Simulation summary

A (001) film of NiSi (about 11 Å thick, with Pd for the outermost Ni) was studied in DFT (PBEsol), where its density of electronic states g(E) within roughly 0.2 eV on either side of the Fermi level equals 0.334 states/eV per atom.

Within DFT (PBEsol), the (111) surface of Ba in Fm-3m (14.3 Å film) (remark: doubtful) is found to have a density of electronic states g(E) within roughly 0.2 eV on either side of the Fermi level of 1.803 states/eV per atom.

Within DFT (r2SCAN), NbGe2 in I4/mmm is found to have a density of electronic states g(E) within roughly 0.2 eV on either side of the Fermi level of 0.283 states/eV per atom and an average Fermi velocity of 7.581 10⁵ m/s.

Within DFT-LDA, a sheet of CdSnS3 in R3m (1 layer) is found to have a density of electronic states g(E) within roughly 0.2 eV on either side of the Fermi level of 0.320 states/eV per atom.

Within AM05, the (010) facet of NbW2Mo2 in Fmm2 (d_slab = 9.0 Å) is found to have a density of electronic states g(E) within roughly 0.2 eV on either side of the Fermi level of 0.822 states/eV per atom.

The (100) facet of Ti2SiGe in C2/m (d_slab = 6.5 Å) was studied in WC, where its density of electronic states g(E) within roughly 0.2 eV on either side of the Fermi level equals 0.666 states/eV per atom.

The (010) facet of Ca2In in Pnma (d_slab = 5.3 Å) was studied in WC (remark: doubtful), where its density of electronic states g(E) within roughly 0.2 eV on either side of the Fermi level equals 0.660 states/eV per atom.

Within DFT (PBE), a (001) film of Mo (about 8 Å thick, with W for the outermost Mo) is found to have a density of electronic states g(E) within roughly 0.2 eV on either side of the Fermi level of 1.349 states/eV per atom.

Within DFT (PBEsol), zincblende NbN is found to have a density of electronic states g(E) within roughly 0.2 eV on either side of the Fermi level of 0.686 states/eV per atom and an average Fermi velocity of 3.827 10⁵ m/s.

Within vdW-DF-cx, the (100) facet of CaGa in Cmcm (d_slab = 3.9 Å) is found to have a density of electronic states g(E) within roughly 0.2 eV on either side of the Fermi level of 0.451 states/eV per atom.

Within DFT (PBEsol), the (001) facet of Nb2VCN2 in I4/mmm (d_slab = 13.4 Å) is found to have a density of electronic states g(E) within roughly 0.2 eV on either side of the Fermi level of 0.557 states/eV per atom.

A (110) film of LiAg2Cd (about 9 Å thick, with Zn for the outermost Cd) was studied in rev-vdW-DF2 (remark: doubtful), where its density of electronic states g(E) within roughly 0.2 eV on either side of the Fermi level equals 0.403 states/eV per atom.

The (110) facet of L10 PtZn in P4/mmm (d_slab = 8.1 Å) was studied in DFT-LDA (remark: doubtful), where its density of electronic states g(E) within roughly 0.2 eV on either side of the Fermi level equals 0.285 states/eV per atom.

Within DFT (PBE), a thin (0001)-oriented layer of Co (slab thickness of about 14 Å) is found to have a density of electronic states g(E) within roughly 0.2 eV on either side of the Fermi level of 0.906 states/eV per atom, a spin polarisation near the Fermi level of -66.09 % and a maximum local spin moment of 1.693 μB.

The (010) facet of Pd4Au3Ag2In3 in Imm2 (d_slab = 18.9 Å) was studied in DFT (PBE), where its density of electronic states g(E) within roughly 0.2 eV on either side of the Fermi level equals 0.385 states/eV per atom.

Within WC, the (110) facet of ZrTiSi4 in F222 (d_slab = 8.5 Å) is found to have a density of electronic states g(E) within roughly 0.2 eV on either side of the Fermi level of 0.603 states/eV per atom.